DFT results

Crystal	System	Theory	Remark	Fermi level above the monoclinic HfO$_{2}$ VBM at which charge states +6 and +5 have equal formation energy [eV]
an O vacancy with 2 N in place of 2 O beside it near the interface of monoclinic HfO2(001) on amorphous SiO2	0.2 Å into the monoclinic HfO2 from interface 1	HISS	one site in one model; a metastable level in HSE06; involves a charge at which two N have bonded as N2 or its anion; the defect moves or rebonds away from this site; its depth differs with its charge; the same calculation in HSE06 missed its lab check	3.33